First-principles data

AlWO4 in C2/m, monoclinic; r²SCAN, Reuss's bound at 300 K; Reuss bulk modulus at 300 K by r2SCAN 255.4 GPa
Zr2ReCN(0 0 1) surface in P4/nmm, tetragonal; PBEsol; surface energy 1.4 J/m2
FeGa2N3 in Cmc2_1, orthorhombic; r²SCAN, with HSE06's ε∞; highest vibration at Γ, with the longitudinal shift 729 cm⁻¹
AgBi2Cu3O7 in P2/m, monoclinic, gap: HSE06; r²SCAN, with independent particles; thickness for an optical density of 3 at 193 nm 70 nm; film's refractive index n at 193 nm 2.08; film's extinction coefficient k at 193 nm 1.50
PdGe2O6 in P-31m, trigonal; HSE06; calculated band gap 1.9 eV
MoReSi2 in P-6m2, hexagonal; a learned potential, Reuss's bound at 300 K, on a structure that the potential relaxed and DFT didn't; Reuss bulk modulus at 300 K by a learned potential 221.4 GPa
KZn2ScO4 in R-3m; r2SCAN; density 4.55 g/cm³; energy above competing phases 9 meV/atom; cohesive energy 4.72 eV/atom
Cs3In5F12 in Im-3m; r²SCAN+rVV10; density 5.33 g/cm³; energy above competing phases 207 meV/atom; cohesive energy 3.80 eV/atom; states at Fermi level 0.19 per eV per atom
ScIr3B in P-6m2, hexagonal; r2SCAN; energy of formation -0.6 eV/atom
Ag2BeGeTe4 in I-4, tetragonal; r²SCAN+rVV10; energy of formation -0.2 eV/atom
Ti5WO13 in C2, gap: HSE06, wavelength: 589, thickness: 500; r2SCAN; calculated Kane energy of the transition across the least direct gap 0.00 eV
Ti4NbN5 in C2/m, monoclinic; r2SCAN; bulk modulus 301 GPa
Ba3AlN3 in P2_1/c, monoclinic; r2SCAN; volume 20 Å³/atom
stannite Cu2CdSiTe4 in I-42m, temperature: 300; Boltzmann equation in r²SCAN; mean lattice thermal conductivity at 300 K by the Boltzmann equation in r2SCAN 4.85 W/(m K); lattice thermal conductivity in its worst direction at 300 K by the Boltzmann equation in r2SCAN 4.21 W/(m K); ratio of the best direction's lattice thermal conductivity to the worst's at 300 K by the Boltzmann equation in r2SCAN 1.23; mean width of the phonons, as a share of their frequency, at 300 K by the Boltzmann equation in r2SCAN 1.54 %; share of the lattice thermal conductivity that is tunnelling between modes at 300 K by the Boltzmann equation in r2SCAN 1.94 %
HfTe in P-3m1, trigonal; r²SCAN+D4; bulk modulus 105 GPa
Pb2CdMn2Se3Br4 in C2/m, monoclinic; HSEsol; largest atomic moment 4.43 μB; magnetisation 0.00 T; lead of parallel spins over the best other order -27 meV per magnetic atom
V3B8 in C2/m, monoclinic; PBEsol; shear modulus 248 GPa; Young's modulus 576 GPa
Y4Co3Ga16(2 0 3) surface in P4/mmm, tetragonal, non-spin-polarized; r2SCAN; surface energy 1.4 J/m2
Zn2Ga3RhO8 in R-3m, rhombohedral; r2SCAN; volume 10 Å³/atom
AgZn2GaSe4 in I-42m, tetragonal; a fit to the RPA's screening (on r²SCAN's bands); inverse range of the screening 1.21 Å⁻¹
NiAl2 in Fm-3m, (331) surface, no spin; r2SCAN; surface energy 1.7 J/m2
Ni(ClO4)Cl in C2/c, monoclinic; r²SCAN+U; volume 14 Å³/atom
MgBeSiO4 in Pnma, orthorhombic; r2SCAN; density 3.02 g/cm³; energy above competing phases 162 meV/atom; cohesive energy 5.95 eV/atom
gadolinium cuprate in I4/mmm, tetragonal; HSE06, on the structure from r²SCAN+U, of the electrons alone, at long wavelengths; birefringence 0.268; refractive index 2.166